DFT results

gas-phase dissociation Ti(NMe2)2(OH)2 → Ti(NMe2)(OH)2 + NMe2
functional: PBE0-D3(BJ)//ωB97X-D3(BJ)
remark: not checked against measurements
bond dissociation energy at 0 K: 2.96 eV

gas-phase reaction Ag(allyl) → Ag + allyl
functional: B2GP-PLYP-D3(BJ)//ωB97X-D3(BJ)
remark: not checked against measurements
bond dissociation energy at 0 K: 1.30 eV

the gas-phase dissociation Mo(EtCp)(CO) → Mo(EtCp) + CO
functional: PBE0-D3(BJ)//ωB97X-D3(BJ)
remark: not checked against measurements
bond dissociation energy at 0 K: 2.44 eV

the gas-phase dissociation MoH2F → MoHF + H
functional: r²SCAN-D4//ωB97X-D3(BJ)
remark: not checked against measurements
bond dissociation energy at 0 K: 2.57 eV

fragmentation of LuH into lutetium and hydrogen atoms in the vapor phase
functional: r²SCAN-D4//ωB97X-D3(BJ)
remark: not checked against measurements; includes a large, rough spin-orbit shift; an atom's spin-orbit lowering may be too small
bond dissociation energy at 0 K: 2.91 eV

fragmentation of AsBr into arsenic and bromine atoms in the vapor phase
functional: B2GP-PLYP-D3(BJ)//ωB97X-D3(BJ)
remark: not checked against measurements
bond dissociation energy at 0 K: 2.59 eV

gas-phase dissociation Nb(NtBu)F2 → NbF2 + NtBu
functional: PBE0-D3(BJ)//ωB97X-D3(BJ)
remark: not checked against measurements
bond dissociation energy at 0 K: 5.03 eV

removal of one iodine atom from an isolated ZrOI molecule to leave ZrO
functional: ωB97M-V//ωB97X-D3(BJ)
remark: not checked against measurements; a ground state's spin is unsure; spin-contaminated
bond dissociation energy at 0 K: 3.30 eV